Computed values

substitutional I at a site 2.4 Å below the Al(111) surface, off-site relaxation of I by r2SCAN+rVV10 on rescaled rev-vdW-DF2 geometries (remark: the same calculation in rev-vdW-DF2 missed its lab check on pure metals; in this small cell a structure with slid planes lies lower) → substitution energy ΔE_sub (I source: HI gas minus 0.5 H2, Al sink: solid Al) 2.71 eV, energy change on moving the impurity to this site from an equivalent site 4.7 Å below the surface -0.28 eV
isolated neutral Na–Pd atom pair, lowest electronic state found, relative to the separated-atom limit by scalar-relativistic MP2 (remark: not checked against measurements) → energy relative to the separated atoms at R = 1.2 Å 34.08 eV, energy relative to the separated atoms at R = 1.3 Å 21.44 eV, energy relative to the separated atoms at R = 1.4 Å 13.55 eV, energy relative to the separated atoms at R = 1.5 Å 8.535 eV, energy relative to the separated atoms at R = 1.6 Å 5.333 eV, energy relative to the separated atoms at R = 1.8 Å 1.873 eV
the reaction AlH(CH3)2F* + RuF4* → Ru(CH3)F4* + AlH(CH3)F* on Al-terminated RuAl(100) by harmonic transition-state theory on optB88-vdW//rev-vdW-DF2 (remark: the same calculation in rev-vdW-DF2 missed its lab check on barriers; the barrier may be too low, as DFT didn't follow the whole path) → log10(kf/s⁻¹) at 200 °C, per site at unit coverages -2.1, log10(kf/s⁻¹) at 300 °C, per site at unit coverages 0.5, log10(kf/s⁻¹) at 400 °C, per site at unit coverages 2.3, log₁₀(k_−1/s⁻¹), reverse step, per site with θ = 1 for each reacting adsorbate, T = 300 °C 2.3
5-ML MoS2 with AbA/CaC/AcA/CaC/AbA interlayer registry, stacking written from the bottom layer up, anion sites capitalized by HSE06 on r2SCAN+rVV10 geometries (remark: not checked against measurements) → VB edge position at Γ relative to E_vac on the upper side -5.811 eV, layer-projected weight of the valence band maximum (VBM) on layer 1 from the bottom 7 %, layer-projected weight of the valence band maximum (VBM) on layer 2 from the bottom 26 %, layer-projected weight of the valence band maximum (VBM) on layer 3 from the bottom 34 %, layer-projected weight of the valence band maximum (VBM) on layer 4 from the bottom 26 %, layer-projected weight of the valence band maximum (VBM) on layer 5 from the bottom 7 %
isolated neutral Kr–Sb atom pair, lowest electronic state found, relative to the separated-atom limit by scalar-relativistic ωB97M-V (remark: not checked against measurements) → energy relative to the separated atoms at R = 0.7 Å 930.9 eV, energy relative to the separated atoms at R = 0.8 Å 568.2 eV, energy relative to the separated atoms at R = 0.9 Å 353.5 eV, energy relative to the separated atoms at R = 1 Å 228.4 eV, energy relative to the separated atoms at R = 1.1 Å 152.9 eV, energy relative to the separated atoms at R = 1.2 Å 104.9 eV
dissociative electron ionisation of an isolated MoCl4Br molecule giving neutral MoCl4, Br⁺ and 2 outgoing electrons by PBE0-D3(BJ)//ωB97X-D3(BJ) (remark: not checked against measurements) → Eth (thermochemical, 0 K) 13.04 eV
bare Cu(111) versus amorphous SiO2 with 4.1 OH per nm², initial uptake of dichlorobis(cyclopentadienyl)hafnium after the inhibitor acetylacetone (enol) (100 Pa; a layer with a one-molecule gap in each cell wherever it stays), precursor at 10 Pa by transition-state theory on optB88-vdW//r2SCAN+rVV10 (no better than guessing on published processes) (remark: r2SCAN+rVV10 missed its lab check on sticking probabilities; first steps on ideal surfaces, not a film's selectivity; one patch of a glass that a learned potential made; the limits are for a further step that takes 1 s or no time; the reference surface relaxed to a lower form; the slab has a lower form; this approach missed its lab check on selectivity; uptake on Cu(111) is rough; uptake on SiO2 may be too low) → lower limit of log10 r_uptake(Cu(111)) − log10 r_uptake(SiO2) at 150 °C -9.2, lower limit of log10 r_uptake(Cu(111)) − log10 r_uptake(SiO2) at 250 °C -8.5, lower limit of log10 r_uptake(Cu(111)) − log10 r_uptake(SiO2) at 350 °C -7.0, upper bound on log10 of the uptake-rate ratio, Cu(111) to SiO2, at 150 °C -0.9, upper bound on log10 of the uptake-rate ratio, Cu(111) to SiO2, at 250 °C -0.4, upper bound on log10 of the uptake-rate ratio, Cu(111) to SiO2, at 350 °C 0.0
amorphous InGaZnO4 quenched at 3 K/ps, O atom (bonded to 2 In, 1 Ga and 1 Zn at 1.92 to 2.27 Å), defect-free, melt-quenched sample 8 by LAK on r2SCAN geometries (remark: such values missed their lab check; a learned potential made the glass) → ¹⁷O NMR quadrupolar coupling parameter C_Q 1.27 MHz
amorphous Si3N4 with 4.3 NH2 and 4.3 NH per nm², inhibitor layer of imidazole (bound by imidazole → C3H3N2* + H*, opening a bond of the surface), 1.16 nm² cell by HSE06-D3(BJ)//r2SCAN+rVV10 (remark: r2SCAN+rVV10 missed its lab check on layers' densities and losses; one more molecule would fit; one patch of a glass that a learned potential made; sensitive to the site; the slab has a lower form; this layer may not form) → ΔE per molecule added, θ = 0.9 → 1.7 nm⁻² -1.25 eV, ΔE per molecule added, θ = 1.7 → 2.6 nm⁻² -0.23 eV
wurtzite GaN (P63mc), Pd on Ga's site, net spin 2 μB at charge +1 and 3 μB at charge 0 by DD-r2SCAN (remark: such values missed their lab check) → Eem^vert (e⁻ capture, initial q = +1) 2.49 eV, vertical defect-to-conduction-band transition energy, initial charge 0 3.46 eV, vertical emission energy for radiative hole capture at charge state 0 0.24 eV, vertical photoionization energy for hole emission from charge state +1 1.20 eV
freestanding (011)-oriented monoclinic HfO2 (P21/c) thin film with a thickness of 8 cation layers, HF coverage of 3 per 37 Å² on each side by r2SCAN+rVV10 (remark: not checked against measurements) → avg. bond length of surface F (bound to 1 cation) 1.97 Å, average partial charge (Bader) on surface F attached to 1 cation -0.73 e, average bond length d_avg of surface F coordinated to 2 metal atoms 2.12 Å, average Bader charge of 2-fold coordinated surface F -0.76 e, average bond length d_avg of surface O coordinated to 3 metal atoms 2.08 Å, average Bader charge of 3-fold coordinated surface O -1.30 e
SiGe (F-43m) with B on 3.12% of the Ge sites (7.3×10²⁰ cm⁻³), ordered alloy, periodic array of neutral dopants, at the undoped r2SCAN lattice, no spin-orbit coupling by r²SCAN (remark: not checked against measurements) → rms hole–impurity matrix element times supercell volume at momentum transfer 0.57 Å⁻¹, 0.34 eV from the band edge 42 eV Å³
SiO2 (amorphous, 4.1 surface OH per nm²), C atom (in C16H41HfN4; bonded to 2 H, N and C; C-N 1.49 Å, C-C 1.51 Å; one of 3 alike) of reacted Hf(NEt2)4 (turned into C16H41HfN4 (with H from the slab, on O)), θ = 0.34 nm⁻² by r2SCAN ΔSCF on r2SCAN+rVV10 geometries (remark: its lab check passed, but had no case like this; one small patch, and a learned potential made the glass; the surface is metastable, as it has a lower form; other products may be lower) → C 1s core-electron binding energy (CEBE) from the adsorbate-free substrate's vacuum level on a scale anchored to one measured line 291.50 eV
electron-capture-induced dissociation of vapor-phase B(CO) into CO and B⁻ by CCSD(T)//ωB97X-D3(BJ) (remark: not checked against measurements) → Eth (thermochemical, 0 K) 0.49 eV
β-phase Ga2O3 (C2/m) doped on Ga sites to Sc/(Sc + Ga) = 1.67 at.% (6.3×10²⁰ Sc atoms/cm³), neutral impurity under periodic boundary conditions, site surrounded by 6 O, cell held at the undoped r2SCAN lattice, without spin-orbit coupling by r²SCAN (remark: not checked against measurements) → shift of the valence band maximum on doping, referenced to the host atomic cores -0.007 eV, Bloch character retained by the valence band edge 99 %, projection of the VBM state onto Sc 0.1 %, shift of the conduction band minimum on doping, referenced to the host atomic cores 0.058 eV, remaining spectral weight at the bottom of the conduction band 98 %, Sc-projected weight of the conduction-band edge 0.3 %
fluorite-type Al2Pt (Fm-3m, no. 225) by RPBE//rev-vdW-DF2 (remark: not checked against measurements) → ΔGf(200 °C), harmonic approximation -0.861 eV/atom, ΔGf(300 °C), harmonic approximation -0.857 eV/atom, ΔGf(400 °C), harmonic approximation -0.853 eV/atom